With r²SCAN, we obtain for an O atom (bonded to 1 In, 1 Ga and 1 Zn; 3.25 Å from the defect) at interstitial H (charge -1; as a hydroxyl; nearest metals Ga at 2.6 Å, In at 2.7 Å, In at 2.7 Å, In at 2.9 Å and Zn at 3.0 Å) in a-InGaZnO4 at a low density of 5.24 g/cm³ (remark: such values missed their lab check; a learned potential made the glass; metals trap two of the electrons, and in HSE06 such forms are almost never as stable as charge +1; includes a lasting rearrangement of the glass) a ¹⁷O QCC (C_Q) of 5.04 MHz and an electric field gradient asymmetry parameter of 0.31.